First-principles data

We ran r2SCAN on the recoil ejection of F from the surface of α-phase Al2O3(0001), bare before modification, O replaced by 2 F, 2.9 per nm² (F bonded to 2 Al atoms of the slab and 0.32 Å lower than the highest atom, initial velocity along the outward normal, 1.37 nm² supercell, T = 0 K) and found that its mean F-Al bond length between it and the substrate before the kick is 1.87 Å, its initial Bader charge of the F recoil atom is -0.87 e and its avg. Bader charge (bonded Al neighbors, pre-kick) is 2.51 e.